First-principles data

Crystal; Symmetry; Case; Theory; Remark; ⟨τ_ph-def⁻¹⟩ at 2 THz (IFC perturbation only) [ns⁻¹]; ⟨τ_ph-def⁻¹⟩ at 3 THz (IFC perturbation only) [ns⁻¹]; ⟨τ_ph-def⁻¹⟩ at 4 THz (IFC perturbation only) [ns⁻¹]; ⟨τ_ph-def⁻¹⟩ at 6 THz (IFC perturbation only) [ns⁻¹]; ⟨τ_ph-def⁻¹⟩ at 8 THz (IFC perturbation only) [ns⁻¹]; ⟨τ_ph-def⁻¹⟩ at 12 THz (IFC perturbation only) [ns⁻¹]
wurtzite AlN; P63mc; Mo on Al's site, charge -1, 4 unpaired electrons, no free-carrier scattering, 1e20 defects/cm³; r2SCAN + T-matrix and Boltzmann transport; "this method missed its lab check on dopants that give free carriers; the defect's scattering is probably a little low; leaves out scattering by the defect's spin or reorientation; rough, as an atom is too loosely held to be harmonic"; 13; 40; 69; 140; 110; 110